Calculated properties

InAl<sub>2</sub>P<sub>2</sub>As [P3m1, no. 156], Se-on-P substitution (Se<sub>P</sub>) (next to 3 Al and 1 In), Se doping level: 12.5% / mBJ (remark: doubtful) / net spin magnetization integrated over the cell 0.333 μ_B / largest atomic spin magnetic moment 0.009 μ_B
Sr<sub>2</sub>MgB<sub>2</sub>S<sub>6</sub> [C2/m, no. 12], neutral Sr monovacancy (V<sub>Sr</sub>), supercell of 33 atoms / RPBE / calculated largest energy gap near the Fermi level 1.939 eV / calculated E<sub>LUMO</sub> − E<sub>HOMO</sub> 1.939 eV
ordered In<sub>0.5</sub>Ga<sub>0.5</sub>Te [P4/mmm, no. 123], neutral Ga antisite on the Te site (Ga<sub>Te</sub>) (next to 4 Ga and 2 In), supercell of 32 atoms / r2SCAN+SOC / density of states within about 0.4 eV of the Fermi energy 0.353 states/eV per atom
AuPb<sub>2</sub>Sn<sub>2</sub> [Aea2, no. 41], (100) slab, d<sub>slab</sub> = 10.4 Å / DFT-PBE / workfunction 4.02 eV
molybdenum trisulphide (MoS<sub>3</sub>) [Imma, no. 74], neutral Mo antisite on the S site (Mo<sub>S</sub>) (2-fold site), Mo-rich case, periodic cell with 32 atoms / DFT-PBEsol / defect formation energy 2.50 eV
Cu<sub>2</sub>ZnO<sub>4</sub> [Fddd, no. 70], Ag-on-Cu substitution (Ag<sub>Cu</sub>), on 1 of 8 sublattice sites / DFT-PBE / calculated largest energy gap near the Fermi level 0.309 eV / calculated E<sub>LUMO</sub> − E<sub>HOMO</sub> 0.309 eV
wurtzite zinc telluride, (10-10) slab, d<sub>slab</sub> = 11.1 Å / DFT-PBEsol / mean nearest-neighbour distance 2.582 Å / slab thickness between the outermost nuclei 9.126 Å / separation of the closest pair of atoms 2.518 Å
Co<sub>2</sub>PBr [P-6m2, no. 187], (11-20) slab, d<sub>slab</sub> = 4.8 Å / DFT-PBEsol / density of states within about 0.2 eV of the Fermi energy 0.688 states/eV per atom / spin polarization around the Fermi energy -50.29 % / largest atomic spin magnetic moment 1.141 μ_B
r-boron nitride, sheet, 2 monolayers / DFT (LDA) / cleavage energy E<sub>cl</sub> 0.16 J m-2
KSbO<sub>2</sub> [C2/c, no. 15], (001) slab, d<sub>slab</sub> = 6.9 Å / LAK / E<sub>vac</sub> − E<sub>CBM</sub> 2.30 eV
WZ aluminum arsenide, (10-10) slab, d<sub>slab</sub> = 10.4 Å / SCAN (remark: doubtful: it includes the strain energy of another functional's geometry) / surface energy σ 0.78 J m-2
MgZnSnO<sub>4</sub> [Pmc2<sub>1</sub>, no. 26] / MACE-MPA-0+D3(BJ) (machine-learned potential) / formation energy -2.08 eV/atom